Computed values

DFT (LDA) run on 1T-TaS2 (space group P-3m1), Bi substituting for Ta, 25% Bi finished: density of states within about 0.4 eV of the Fermi energy = 0.352 states/eV per atom
DFT (LDA) run on TiMoTe4 (space group P-6m2), Bi incorporated on the Te sublattice (next to 3 Ti), substitution level 1/16 finished: density of states within about 0.4 eV of the Fermi energy = 0.505 states/eV per atom
DFT-PBEsol run on ordered W0.5Mo0.5TeS, nanosheet finished: density of states within about 0.4 eV of the Fermi energy = 0.250 states/eV per atom
DFT-PBEsol run on Ag9Ga2Sn (space group P-3m1) finished: density of states within about 0.4 eV of the Fermi energy = 0.309 states/eV per atom, highest zone-center phonon frequency of the computed cell = 170.8 cm⁻¹
DFT-r2SCAN run on Ti2CoNiSi8 (space group Cmmm), neutral native Si interstitial, 24-atom supercell finished: density of states within about 0.4 eV of the Fermi energy = 0.302 states/eV per atom
DFT (LDA) run on MnGaGe (space group P4/nmm), Ti incorporated on the Mn sublattice, x_Ti = 12.5% finished: density of states within about 0.4 eV of the Fermi energy = 0.571 states/eV per atom, electron spin polarization in an energy window around EF = -11.19 %, total spin magnetic moment of the cell = 14.11 Bohr magnetons, highest spin magnetic moment among all atomic sites = 2.108 Bohr magnetons
DFT-PBEsol run on Mo (space group Im-3m), W substituting for Mo, 12.5% W finished: density of states within about 0.4 eV of the Fermi energy = 0.591 states/eV per atom
LAK run on TiOBr (space group Pmmn), Te substituting for Br, 25% Te finished: density of states within about 0.4 eV of the Fermi energy = 0.584 states/eV per atom
SCAN run on KNa4Ba (space group P-6m2) finished: density of states within about 0.4 eV of the Fermi energy = 0.717 states/eV per atom
DFT-PBEsol run on TaMoSe4 (space group P-6m2), neutral Se-on-Mo antisite, 24-atom supercell finished: density of states within about 0.4 eV of the Fermi energy = 0.536 states/eV per atom
PW91 run on orthorhombic platinum silicide finished: density of states within about 0.4 eV of the Fermi energy = 0.251 states/eV per atom
DFT-PBE run on TiNb2TaC4 (space group P2/m), Hf incorporated on the Nb sublattice (site 1 of 2), x_Hf = 12.5% finished: density of states within about 0.4 eV of the Fermi energy = 0.326 states/eV per atom